Computed values

- Al2NiZr (space group Pnma, orthorhombic): r2SCAN mean Bader basin volume (Zr) 15.5 Å³, mean Bader basin volume (Ni) 24.5 Å³, mean Bader basin volume (Al) 11.4 Å³
- ScGa2AlS6 (space group C2/c): r2SCAN mean Bader basin volume (Sc) 10.1 Å³, mean Bader basin volume (Ga) 12.4 Å³, mean Bader basin volume (Al) 4.8 Å³, mean Bader basin volume (S) 26.8 Å³
- Ba3Sc2AmO9 (space group P-3m1): r2SCAN mean Bader basin volume (Ba) 22.6 Å³, mean Bader basin volume (Sc) 8.3 Å³, mean Bader basin volume (Am) 13.1 Å³, mean Bader basin volume (O) 13.8 Å³
- ThIn2HgI6 (space group R3, rhombohedral): r2SCAN+rVV10 mean Bader basin volume (Hg) 45.7 Å³, mean Bader basin volume (In) 31.2 Å³, mean Bader basin volume (Th) 22.9 Å³, mean Bader basin volume (I) 52.7 Å³
- yellow-phase SnRbI3: r2SCAN+rVV10 mean Bader basin volume (Rb) 30.0 Å³, mean Bader basin volume (Sn) 25.5 Å³, mean Bader basin volume (I) 50.3 Å³
- IrLaCa2 (space group Pnma, orthorhombic): r2SCAN mean Bader basin volume (Ca) 18.1 Å³, mean Bader basin volume (La) 39.4 Å³, mean Bader basin volume (Ir) 47.5 Å³
- Cu3Ge (space group Pm-3m, cubic): r2SCAN mean Bader basin volume (Cu) 11.6 Å³, mean Bader basin volume (Ge) 14.9 Å³
- Sc5As3 (space group Pnma, orthorhombic): r2SCAN mean Bader basin volume (Sc) 12.9 Å³, mean Bader basin volume (As) 30.8 Å³
- RuZr6As2 (space group P-62m, hexagonal): r2SCAN mean Bader basin volume (Zr) 17.1 Å³, mean Bader basin volume (Ru) 25.6 Å³, mean Bader basin volume (As) 25.4 Å³
- C17H16HgO2S2 (space group P2_1, monoclinic): r2SCAN+rVV10 mean Bader basin volume (Hg) 23.8 Å³, mean Bader basin volume (H) 6.4 Å³, mean Bader basin volume (C) 10.5 Å³, mean Bader basin volume (O) 14.7 Å³, mean Bader basin volume (S) 24.4 Å³
- Mn2ErBaO5 (space group P4/nmm, tetragonal): r2SCAN+U mean Bader basin volume (Ba) 22.2 Å³, mean Bader basin volume (Er) 12.4 Å³, mean Bader basin volume (Mn) 9.3 Å³, mean Bader basin volume (O) 12.6 Å³
- AgCu2Pt9 (space group P4/mmm, tetragonal): r2SCAN mean Bader basin volume (Pt) 16.1 Å³, mean Bader basin volume (Cu) 9.9 Å³, mean Bader basin volume (Ag) 13.2 Å³
- K2Zn3SnAs4 (space group Cm): r2SCAN+rVV10 mean Bader basin volume (K) 21.4 Å³, mean Bader basin volume (Zn) 16.3 Å³, mean Bader basin volume (Sn) 24.0 Å³, mean Bader basin volume (As) 32.5 Å³
- V4Rh5Zn (space group P4/mmm): r2SCAN mean Bader basin volume (V) 9.7 Å³, mean Bader basin volume (Rh) 17.1 Å³, mean Bader basin volume (Zn) 11.1 Å³
- CuNi2Sc6 (space group Immm, orthorhombic): r2SCAN mean Bader basin volume (Sc) 15.1 Å³, mean Bader basin volume (Ni) 24.7 Å³, mean Bader basin volume (Cu) 32.1 Å³
- GdRh3Si2 (space group P6/mmm): r2SCAN mean Bader basin volume (Gd) 17.0 Å³, mean Bader basin volume (Rh) 18.5 Å³, mean Bader basin volume (Si) 11.7 Å³
- Ni5Sr2B4 (space group C2/m, monoclinic): r2SCAN mean Bader basin volume (Sr) 16.7 Å³, mean Bader basin volume (Ni) 13.8 Å³, mean Bader basin volume (B) 9.3 Å³
- Mg3Ca7 (space group C2/m, monoclinic): r2SCAN mean Bader basin volume (Ca) 21.6 Å³, mean Bader basin volume (Mg) 65.9 Å³
- PaLiK2O4 (space group P2/m, monoclinic): r2SCAN mean Bader basin volume (K) 18.1 Å³, mean Bader basin volume (Li) 3.7 Å³, mean Bader basin volume (Pa) 16.3 Å³, mean Bader basin volume (O) 16.7 Å³
- RbCs2Sb2Cl9 (space group P-3m1, trigonal): r2SCAN+rVV10 mean Bader basin volume (Cs) 37.8 Å³, mean Bader basin volume (Rb) 31.8 Å³, mean Bader basin volume (Sb) 18.0 Å³, mean Bader basin volume (Cl) 33.2 Å³
- Na2Mo3Te3O16 (space group C2): r2SCAN mean Bader basin volume (Na) 9.1 Å³, mean Bader basin volume (Mo) 9.0 Å³, mean Bader basin volume (Te) 17.2 Å³, mean Bader basin volume (O) 15.0 Å³
- Au3MgCa2Ge4 (space group P-4m2, tetragonal): r2SCAN mean Bader basin volume (Ca) 14.4 Å³, mean Bader basin volume (Mg) 6.2 Å³, mean Bader basin volume (Au) 27.1 Å³, mean Bader basin volume (Ge) 22.3 Å³
- CuTl2KCl5 (space group I4cm, tetragonal): r2SCAN+U+rVV10 mean Bader basin volume (K) 22.0 Å³, mean Bader basin volume (Tl) 27.3 Å³, mean Bader basin volume (Cu) 12.8 Å³, mean Bader basin volume (Cl) 29.8 Å³
- Ga2Ir2Ca (space group P4/nmm, tetragonal): r2SCAN mean Bader basin volume (Ca) 13.3 Å³, mean Bader basin volume (Ir) 24.9 Å³, mean Bader basin volume (Ga) 13.9 Å³